First-principles data

crystal & system & functional & remark & result \\
\hline
gas-phase reaction CuCp → Cu + Cp & - & PBE0-D3(BJ) & - & initial-state Cu-C bond length for the ligand that is lost 2.158 Å; total Wiberg-Mayer bond order to the dissociating ligand 0.66; Σq_Bader over the atoms of the leaving ligand, reactant state -0.54 e; unrelaxed electronic dissociation energy 238 kJ/mol \\
amorphous Al$_2$O$_3$ surface with an OH density of 7.2 nm⁻² & reaction [CHO2]* + MoO2Cl2 → Cl* + [CHO2]MoO2Cl* at a full inhibitor layer of HCOOH (bound by HCOOH + OH* → CHO2* + H2O; 4.5 per nm²), 1.11 nm² of surface per supercell & optB88-vdW//r2SCAN+rVV10 & not checked against measurements; one patch of a glass that a learned potential made; other bonds change too; the slab has a lower form & reaction energy before product desorption, relative to the separated reactants -0.58 eV \\
CH$_3$CHCH on a C54 TiSi$_2$(131) surface terminated by both Si and Ti atoms (indexed with a < b < c) & - & r2SCAN+rVV10//rev-vdW-DF2 & the same calculation in rev-vdW-DF2 missed its lab check & E$_f$ (vs. CH$_4$(g), H$_2$(g)) 1.95 eV \\
gas-phase dissociative electron attachment e⁻ + Ta(NtBu) → Ta⁻ + NtBu & - & r2SCAN-D4//ωB97X-D3(BJ) & not checked against measurements; an atom's spin-orbit lowering may be too small & thermochemical threshold E$_{th}$(0 K) 5.49 eV \\
Gd-doped tetragonal (P42/nmc) ZrO$_2$ with Gd on 6.25% of cation sites and compensating vacancies on 1.56% of O sites & 0% biaxial strain relative to the polar phase's (111) plane, lowest-energy orientation for this phase, one Zr$_{30}$Gd$_2$O$_{63}$ SQS cell & r2SCAN meta-GGA & not checked against measurements & pseudocubic lattice parameter, shortest axis 5.111 Å; intermediate pseudocubic lattice parameter 5.123 Å; longest pseudocubic lattice constant 5.228 Å \\
α-cristobalite SiO$_2$(101) surface with 4.9 single silanol groups per nm² & band of the Si-O stretch of O bonded to Hf and Si (mixed with the Hf-O stretch of O bonded to Hf and Si; one mode per cell) at the reacting site before the step O-HfCl3* + H2S → O-HfCl2(SH)* + HCl (earlier: HfCl4 binds at O-H and loses Cl as HCl), computational cell 1.6 nm² in area & r2SCAN+rVV10 & not checked against measurements & I$_{IR}$ per cell (E ⊥ surface) 340 km/mol \\
gaseous ZrCl2(NH2)⁺ & cation of: amidodichlorozirconium & ωB97M-V//ωB97X-D3(BJ) & - & GS spin multiplicity 1 \\
gaseous InClI2 & name: chlorodiiodoindium & PBE0-D3(BJ)//ωB97X-D3(BJ) & not checked against measurements & VIE 9.57 eV; AIE 9.37 eV; EA (adiabatic) 2.45 eV \\
a-HfO$_2$ & reaction Hf-O + HBr → Hf-Br + H-O of one molecule with one Hf-O bond, single representative site, r(Hf–O) = 2.21 Å, 6 O on the attacked Hf, 4 Hf on the leaving O, angles to the bond 92°/97°/121° & PBE0-D3(BJ) on r2SCAN+rVV10 geometries & the same calculation in r2SCAN+rVV10 missed its lab check on reaction energies; a learned potential made the glass; other bonds change too; the search is unsure in glasses with a metal; the molecule falls apart with no barrier; includes a lasting rearrangement of the glass & reaction energy ΔE referenced to the isolated molecule and the bare glass, negative if favorable 1.20 eV \\
hydrolysis of the Ge–Si bond in the SiGe cluster model GeF$_3$-SiH$_3$ by H2O in aqueous solution & associative pathway in pure water, 3 extra explicit H2O & PBE0-D3(BJ)/SMD//B3LYP-D4 & this method missed its lab check; ωB97M-V's barriers for Ge and SiGe are far above those from measured etch rates & ΔG‡ at 25 °C (maximum rise in G from the reactants or any prior minimum) 180.7 kJ/mol; common logarithm of the transition-state theory (TST) rate per bond per second in pure water at 25 °C -18.9 \\
Si(OEt)4 adsorbed on Si(111), with one H on each top Si atom & adsorbed without dissociation, 0.87/nm² & ωB97M-V//r2SCAN+rVV10 & not checked against measurements & E$_{ad}$ (negative values indicate attraction to the surface) -0.70 eV \\
gaseous MnMe(CO)3⁻ & doublet, anion of: tricarbonyl(methyl)manganese & PBE0-D3(BJ)//ωB97X-D3(BJ) & - & quartet–doublet electronic energy gap (E$_Q$ − E$_D$) 0.28 eV \\
AlCl4 adsorbed on RhAl(110) exposing both Al and Rh atoms & - & rev-vdW-DF2 & this method missed its lab check; some starts fell apart, so it may be short-lived & formation energy, ΔE$_{form}$, using solid Al, HCl gas and H$_2$ gas as references -5.80 eV \\
gas-phase dissociative electron attachment e⁻ + Ti(OiPr)3 → Ti(OiPr)2⁻ + OiPr & - & B2GP-PLYP-D3(BJ)//ωB97X-D3(BJ) & not checked against measurements; spin-contaminated & thermochemical threshold E$_{th}$(0 K) 4.33 eV \\
W on Hf's site in a stack of orthorhombic Hf0.5Zr0.5O2 between W(001) electrodes & 1.7 Å from the electrode's outer plane at interface 1, at a site bonded to 6 O, 7.5×10¹³ per cm² & HSE06 hybrid DFT & one site in one model; the defect moves or rebonds away from this site; includes another atom's leaving its site & Bader charge transfer from defect to electrode, in electrons gained by the electrode -1.50; Bader charge on W 0.14 e \\
single gas-phase pair of neutral Sr and Te atoms & lowest electronic state found, relative to the separated-atom limit & scalar-relativistic PBE0 & not checked against measurements & interaction energy at a separation of 1.3 Å 81.89 eV; interaction energy at a separation of 1.4 Å 57.07 eV; interaction energy at a separation of 1.5 Å 39.73 eV; interaction energy at a separation of 1.6 Å 27.71 eV; interaction energy at a separation of 1.8 Å 13.05 eV; interaction energy at a separation of 2 Å 4.890 eV \\
C$_8$H$_5$O$_4$⁻ = C$_8$H$_4$O$_4$²⁻ + H⁺ in water & ligand, in any protonation state: phthalate & PBE0-D3(BJ)/SMD//B3LYP-D4 with 12 explicit outer waters & the method's mean absolute error on like measurements is 1.6 log units & pKa (25 °C) 2.8 \\
amorphous oxide of Ga and Zn in the atomic ratio 1:1 & O atom (bonded to 1 Ga and 2 Zn; 2.60 Å from the defect) at an O vacancy holding one H (charge -1; as H on metal; the missing O was bonded to 2 Ga and 2 Zn; nearest metals Ga at 1.5 Å, Ga at 1.6 Å, Zn at 1.9 Å, Zn at 2.4 Å and Zn at 2.9 Å) & LAK on r2SCAN geometries & such values missed their lab check; a learned potential made the glass; metals trap two of the electrons, and in HSE06 such forms are almost never as stable as charge +1 & electric quadrupole coupling constant C_Q of the O-17 nucleus 4.78 MHz \\
w-aluminium nitride & complex of an Al vacancy defect and a H interstitial (Vac$_{Al}$–H$_{i}$), charge 0, Cs symmetry, local vibrational mode: the 3rd highest of 3, a bend or wag of H across its bond to N & r2SCAN meta-GGA & the ground state's spin is unsure & Δω$_{harm}$ (¹⁴N → ¹⁵N at an N site 1.03 Å from the defect H) -3.3 cm-1 \\
N on O's site in amorphous In-Ga-Zn oxide (In:Ga:Zn = 2:1:3) & at an O site originally bonded to Zn at 1.98 Å, Zn at 2.02 Å, In at 2.07 Å, In at 2.23 Å, Fermi level at the conduction band minimum, against ½N2 and ½O2 & HSE06 hybrid DFT & a learned potential made the glass; not checked against measurements, and a related check on crystals missed; one site in one model & defect formation energy E^f[X^q] for q = +1 5.96 eV; defect formation energy E^f[X^q] for q = -1 4.06 eV \\
second intermediate species formed as HF splits the silicon–oxygen bond of Si(OSiH$_3$)$_2$(OH)-OSiH$_3$ (a cluster mimicking SiO$_2$) in aqueous solution & 3 further explicit waters, etchant at 1 mol/L, associative path; at this point: adduct & ωB97M-V/SMD//B3LYP-D4 & - & Si-O Wiberg bond order (bond to the leaving group) 0.35; IAO charge on the central Si atom 1.93 e; IAO atomic charge on the departing O atom -0.85 e; Wiberg bond index (WBI) for the new Si-F bond 0.53 \\
reaction CH2C* → CHC* + H* on Si-terminated ZrSi2(021) (axes c < a < b) & - & harmonic transition-state theory on r2SCAN+rVV10//rev-vdW-DF2 & the same calculation in rev-vdW-DF2 missed its lab check on barriers & log10 of the rate constant of the forward reaction in s⁻¹ at 200 °C 4.1; log10 of the rate constant of the forward reaction in s⁻¹ at 300 °C 5.6; log10 of the rate constant of the forward reaction in s⁻¹ at 400 °C 6.7; log₁₀(k_−1/s⁻¹), reverse step, per site with θ = 1 for each reacting adsorbate, T = 300 °C 3.6 \\
the gas-phase dissociative electron attachment e⁻ + GaMe2(O2CH) → GaMe2⁻ + O2CH & - & r2SCAN-D4//ωB97X-D3(BJ) & not checked against measurements & thermochemical threshold E$_{th}$(0 K) 3.89 eV \\
the aqueous cleavage of the Si-N bond of Si(NH2)2F-NHSiH3 (a cluster model of silicon nitride) by HF & 3 further explicit waters, etchant at 1 mol/L, associative path & LC-ωPBE-D3(BJ)/SMD//B3LYP-D4 & this method missed its lab check; in ωB97M-V/SMD it lies below a neighboring minimum, so is no barrier from that side & relative Gibbs energy of TS4 (hydrogen transfer, 25 °C, separated reactants taken as zero) -46.9 kJ/mol \\